Simulation summary

According to PBE+D3(BJ), Ru2Br3I3 (space group Amm2, orthorhombic) (biaxially strained by +1.6% in the (100) plane) has a longest distance from Br to its first shell of neighbours of 2.547 Å and a strain normal to the (100) plane of -0.366 %.
According to PBE, SnCs2Br3I3 (space group Fmm2, orthorhombic) (biaxially strained by -1.2% in the (100) plane) has a longest distance from Br to its first shell of neighbours of 2.673 Å and a strain normal to the (100) plane of 1.267 %.
At the PBE+D3(BJ) level, TaYBr2Cl6 (space group P1, triclinic) (uniaxial strain ∥ [001]: +1%) shows a longest distance from Br to its first shell of neighbours of 2.610 Å.